Calculated properties

formula & case & method & remark & E(neutral) − E(anion) with both at the neutral equilibrium geometry [eV] & adiabatic EA [eV] & anion vertical electron detachment energy (VEDE) [eV] \\
\hline
gaseous Mn(EtCp) & name: (ethylcyclopentadienyl)manganese & ωB97M-V//ωB97X-D3(BJ) & not checked against measurements & 0.62 & 0.78 & 1.41 \\